Calculated properties

| crystal | symmetry | case | theory | lowest zone-center optical phonon frequency (negative if imaginary) [1/cm] | directionally averaged lattice thermal conductivity κ$_{L}$ at 300 K [W/m·K] | basal-plane (⊥ c) lattice thermal conductivity at T = 300 K [W/m·K] | orientation-averaged phonon thermal conductivity at 300 K for isotopically pure material [W/m·K] |
|---|---|---|---|---|---|---|---|
| Ga$_{2}$AlP$_{2}$Sb | I$\bar{4}$m2, no. 119 | 4.5 GPa | DFT (PBEsol) | 56.20 | 18.00 | 21.10 | 18.27 |